Computed values

HfZrMoZn(110) (F-43m, #216), film thickness 9.3 Å
functional: HSE06
remark: doubtful: it includes the strain energy of another functional's geometry
surface energy: 2.0 J m-2